Simulation summary

m-zirconium oxide, substitutional C impurity at the O site (C$_{\mathrm{O}}$), on the O site with 3 Zr neighbours at a mean 2.09 Å, net spin 1 μB at charge +3 and 2 μB at charge +2 by HISS (remark: it has rearranged away from the named sites; one charge is never the lowest (negative U); the spin is unsure; this method missed its lab check) -> charge-state transition level (3+/2+) referenced to the VBM 3.56 eV, charge-state transition level (3+/2+) under the CBM 2.58 eV
low-cristobalite SiO$_{2}$(101) (single-silanol coverage: 4.9 nm⁻²), band of the bend of OH bonded to Hf and Si (mixed with the Si-O stretch of OH bonded to Si; bend of OH bonded to Si; the higher in wavenumber of 2 such; 2 modes per cell) at the reacting site before the step Hf-O-H* + AlMe3 → Hf-O-AlMe2* + CH4 (earlier: HfCl4 binds at O-H and loses Cl as HCl, then H2O replaces the grafted group's Cl with OH, releasing HCl (three times)), 1.6 nm² cell by rev-vdW-DF2 (remark: not checked against measurements) -> per-cell infrared absorption intensity for light polarized normal to the surface 20 km/mol